{"compound": "lone Pt atom on unsupported monolayer 1H-MoS2 with one S vacancy on the upper face, under 4% in-plane biaxial tension", "method": "RPBE on r2SCAN+rVV10 geometries", "remark": "the same calculation in r2SCAN+rVV10 missed its lab check", "binding energy at the most stable site, relative to the free atom (positive = bound) [eV]": 4.99, "energy at the penetration transition state, referenced to the free atom [eV]": -1.31, "energy at the most stable site relative to an adatom on the pristine sheet [eV]": -2.57, "saddle-point energy for permeation through the sheet, relative to an adatom on the pristine sheet [eV]": 1.12}
{"compound": "Rh", "space_group": "Fm-3m, #225", "system": "pair of substitutional titanium (replacing rhodium) and interstitial hydrogen atoms, 108-site supercell, 2.07 Å apart, sharing 4 host neighbours, H beside 5 Rh", "method": "PBEsol on rescaled r2SCAN geometries", "remark": "not checked against measurements", "pair binding energy (positive when binding is favorable) [eV]": 0.029}
{"compound": "Ru", "space_group": "P63/mmc", "system": "Cu-C pair (Cu on Ru's site and interstitial C), 96-site supercell, 4.48 Å apart, sharing 1 host neighbour, C beside 6 Ru", "method": "PBEsol on rescaled r2SCAN geometries", "remark": "not checked against measurements", "pair binding energy (positive when binding is favorable) [eV]": 0.049}
{"compound": "Mo", "space_group": "Im-3m, #229", "system": "complex of substitutional Cu_Mo with off-centre F_Mo, 108-site supercell, 2.38 Å apart, on lattice sites 3.15 Å apart, sharing no host neighbours, F beside 4 Mo", "method": "RPBE on rescaled r2SCAN geometries", "remark": "the same calculation in r2SCAN missed its lab check on indium's pairs in Cu and Ag; may include binding to the vacancy beside F; the interaction reaches far, so further shells and periodic images may matter", "pair binding energy (positive when binding is favorable) [eV]": 0.359}
{"compound": "one Pb atom on free-standing monolayer 1H-MoTe2 with one Mo vacancy", "method": "RPBE on r2SCAN+rVV10 geometries", "remark": "the same calculation in r2SCAN+rVV10 missed its lab check", "binding energy at the most stable site, relative to the free atom (positive = bound) [eV]": 2.30, "energy at the penetration transition state, referenced to the free atom [eV]": -0.82, "energy at the most stable site relative to an adatom on the pristine sheet [eV]": -1.64, "saddle-point energy for permeation through the sheet, relative to an adatom on the pristine sheet [eV]": -0.16}
{"compound": "RuAl", "space_group": "Pm-3m", "system": "C-H pair (interstitial C and interstitial H), CsCl type structure, 108-site supercell, 2.84 Å apart, sharing 1 host neighbour, C beside 2 Al and 4 Ru, H beside 2 Ru and 2 Al", "method": "PBEsol on rescaled r2SCAN geometries", "remark": "not checked against measurements", "pair binding energy (positive when binding is favorable) [eV]": -0.055}
{"compound": "one Ca atom on an ideal, vacancy-free InSe ML membrane (freestanding)", "method": "RPBE on r2SCAN+rVV10 geometries", "remark": "the same calculation in r2SCAN+rVV10 missed its lab check; may not be converged; a lower state that displaces an atom of the sheet isn't counted", "binding energy at the most stable site, relative to the free atom (positive = bound) [eV]": 0.95}
{"compound": "one Re atom on substrate-free monolayer 1H-WSe2 with an isolated O_Se point defect in the top Se sublayer", "method": "r2SCAN+rVV10", "remark": "this method missed its lab check; a lower state that displaces an atom of the sheet isn't counted", "binding energy at the most stable site, relative to the free atom (positive = bound) [eV]": 2.64, "formation energy at the most stable site, referenced to bulk Re [eV]": 5.32, "energy at the most stable site relative to an adatom on the pristine sheet [eV]": -1.81}
{"compound": "NiSi", "space_group": "Pnma", "system": "O-O pair (O off-centre on a vacant Ni site), MnP type structure, 96-site supercell, 4.72 Å apart, on lattice sites 2.69 Å apart, sharing no host neighbours, each O beside 3 Si", "method": "RPBE on rescaled r2SCAN geometries", "remark": "not checked against measurements; may include binding to the vacancy beside O", "pair binding energy (positive when binding is favorable) [eV]": -0.053}
{"compound": "one Sc atom on free-standing monolayer 1H-WSe2 with two neighbouring Se vacancies in the upper face", "method": "RPBE on r2SCAN+rVV10 geometries", "remark": "the same calculation in r2SCAN+rVV10 missed its lab check", "binding energy at the most stable site, relative to the free atom (positive = bound) [eV]": 4.07, "energy at the penetration transition state, referenced to the free atom [eV]": -0.50, "energy at the most stable site relative to an adatom on the pristine sheet [eV]": -3.16, "saddle-point energy for permeation through the sheet, relative to an adatom on the pristine sheet [eV]": 0.40}
{"compound": "one Hf atom on free-standing monolayer h-BN with a 21.8° tilt boundary of pentagons and heptagons, with N-N bonds", "method": "HSE06+rVV10 on r2SCAN+rVV10 geometries", "remark": "the same calculation in r2SCAN+rVV10 missed its lab check", "binding energy at the most stable site, relative to the free atom (positive = bound) [eV]": 4.27, "energy at the most stable site relative to an adatom on the pristine sheet [eV]": -3.50}
{"compound": "Al", "space_group": "Fm-3m, #225", "system": "pair of substitutional tungsten (replacing aluminum) and interstitial nitrogen atoms, 108-site supercell", "method": "PBEsol on rescaled r2SCAN geometries", "remark": "not checked against measurements; the interaction reaches far, so further shells and periodic images may matter; may not be converged with the k-mesh", "binding energy of the lowest-energy configuration found (positive = attractive) [eV]": 0.106}
{"compound": "one Mg atom on free-standing monolayer GaSe with one Se vacancy in the upper face", "method": "r2SCAN+rVV10", "remark": "this method missed its lab check; may not be converged; a lower state that displaces an atom of the sheet isn't counted", "binding energy at the most stable site, relative to the free atom (positive = bound) [eV]": 0.95, "formation energy at the most stable site, referenced to bulk Mg [eV]": 0.86, "energy at the most stable site relative to an adatom on the pristine sheet [eV]": -0.82}
{"compound": "single Cs adatom on suspended graphene containing a divacancy with its 4 edge atoms alternately replaced by N and O", "method": "HSE06+rVV10 on r2SCAN+rVV10 geometries", "remark": "the same calculation in r2SCAN+rVV10 missed its lab check", "binding energy at the most stable site, relative to the free atom (positive = bound) [eV]": 2.68, "energy at the penetration transition state, referenced to the free atom [eV]": 3.90, "energy at the most stable site relative to an adatom on the pristine sheet [eV]": -1.03, "saddle-point energy for permeation through the sheet, relative to an adatom on the pristine sheet [eV]": 5.55}
{"compound": "CuAl2", "space_group": "I4/mcm, #140", "system": "pair of substitutional silicon (replacing copper) and interstitial carbon atoms, θ phase structure, 96-site supercell", "method": "DFT (r2SCAN)", "remark": "not checked against measurements; the lone Si has another site of nearly the same energy; may not be converged with the k-mesh", "binding energy of the lowest-energy configuration found (positive = attractive) [eV]": 0.009}
{"compound": "Co", "space_group": "Fm-3m, #225", "system": "interstitial H paired with interstitial O, 108-site supercell, 3.56 Å apart, sharing 1 host neighbour, H beside 6 Co, O beside 6 Co", "method": "RPBE on rescaled r2SCAN geometries", "remark": "not checked against measurements", "pair binding energy (positive when binding is favorable) [eV]": -0.030}